Crystal; Space group; Functional; Result
Be; P63/mmc; PBEsol; ρλ figure of merit for c-axis transport 25.62 10⁻¹⁶ Ω m²
BaSrMo2O8; I-4; PBEsol; "polycrystalline longitudinal sound velocity 4.641 km/s; polycrystalline transverse sound velocity 2.425 km/s; θD from the mean sound velocity 324.7 K"